First-principles data

At the DFT (PBEsol) level, the neutral O vacancy in rhombohedral TiVAl2O6 (R-3, #148) (40-atom supercell) shows a net spin magnetization integrated over the cell of 12 μ_B and a maximum spin magnetic moment on a single atom of 2.187 μ_B. At the r2SCAN+D3(BJ)-ATM level, the neutral O vacancy in orthorhombic Ca3GeO (Imma, #74) (supercell size: 30 atoms, reference: pure elements) (remark: doubtful: it includes the strain energy of another functional's geometry) shows a ΔEf of 7.37 eV. At the HSE06 hybrid DFT level, trigonal Cd2AsBr (11-20) (P3m1, #156) (6.7 Å thick film) shows a calculated Eg of 1.85 eV. Experimentally, the (110) surface of GaP (F-43m) has an electron affinity of 3.45 eV (single crystal, (110) face, cleaved surface, approximate preliminary value, photoemission). According to r2SCAN meta-GGA, zinc-blende gallium phosphide (110) (11.5 Å thick film) has an electron affinity (EA) of 4.18 eV.